DFT results

cristobalite-type BAsO4 [I-4]; HSE06@PBE; calculated minimum vertical band gap 6.704 eV
Ru5Rh [P-3m1], +2.4% biaxial strain in the (0001) plane; AM05; volume per atom 13.9 Å³/atom
ordered GaTe0.5Se0.5 [#160], -2.4% (0001) biaxial strain; LDA (remark: without LO-TO splitting); highest-frequency Γ mode without LO–TO splitting 305 1/cm
Fe2Pd3CuC [#227]; PBE; net magnetic moment μ 0.00 μB per atom
moissanite-6H (SiC), P63mc configuration 2 prior to optimization; LDA; ρ_calc 3.269 g/cm³; mean distance to the closest neighbouring atom 1.876 Å; length of lattice vector a 3.064 Å; cell parameter along the c axis 15.03 Å; shortest interatomic distance involving Si 1.875 Å; vs measured: density 3.21 g/cm³ (6H, 300 K), a = 3.081, c = 15.17 Å (6H, 298 K)
W4Ti [#166]; EAM (force field); G_VRH 126.6 GPa; isotropic Young's modulus in the Voigt–Reuss–Hill (VRH) scheme 322.9 GPa; elastic modulus C11 422.0 GPa; elastic modulus C12 159.8 GPa; elastic modulus C13 143.6 GPa; elastic modulus C33 417.2 GPa
CuInSe2 [#160], ε_[11-20] = -1%, uniaxial; PBEsol; length of lattice vector a 4.081 Å; cell parameter along the c axis 20.03 Å; ρ_calc 5.844 g/cm³; mean distance to the closest neighbouring atom 2.445 Å; shortest center-to-vertex distance in the Cu coordination polyhedron 2.380 Å; first-shell Cu bond distance (max.) 2.484 Å; vs measured: unstrained CuInSe2 (chalcopyrite, I-42d): density 5.65 g/cm³
Pb5Ge2Si5 [P3m1], at 8 GPa; LDA; density of states within about 0.4 eV of the Fermi energy 0.356 states/eV per atom